DFT results

Compound & Symmetry & Theory & Remark & Onset of direct absorption at 1 per μm [eV] & Computed onset above band gap [eV] & Onset of direct absorption at 10 per μm [eV] & Direct absorption at 589 nm [per μm] & Efficiency of an ideal solar cell 0.5 μm thick by direct absorption [%] \\
\hline
monoclinic CaMnO2 & P2_1/m & r2SCAN+U shifted to the HSE06 gap & - & 4.40 & 0.69 & 5.41 & 0.00 & 0.0 \\
Bi2(SO4)3 & P21/c & r2SCAN shifted to the HSE06 gap & - & 5.74 & 0.11 & 5.91 & 0.00 & 0.0 \\
tetragonal PrTbO2Br2 & P4mm & r2SCAN+rVV10 shifted to the HSE06 gap & 4f levels left out & 5.73 & 0.28 & 6.25 & 0.00 & 0.0 \\
rhombohedral CsTlB2Cl8 & R-3 & r2SCAN shifted to the HSE06 gap+SOC & - & 5.31 & 0.00 & 5.44 & 0.00 & 0.0 \\
monoclinic C3H7O5P & P2_1/c & r2SCAN+rVV10 shifted to the HSE06 gap & - & 7.65 & 0.74 & 8.35 & 0.00 & 0.0 \\
triclinic Sb4O7 & P-1 & r2SCAN shifted to the HSE06 gap & - & 3.89 & 0.15 & 4.23 & 0.00 & 0.1 \\
rhombohedral KPmIn2I6 & R3 & r2SCAN+rVV10 shifted to the HSE06 gap & 4f levels left out & 3.13 & 0.10 & 3.34 & 0.00 & 3.1 \\
KTl2I3 & Immm & r2SCAN shifted to the HSE06 gap+SOC & - & 2.86 & 0.00 & 3.16 & 0.00 & 6.1 \\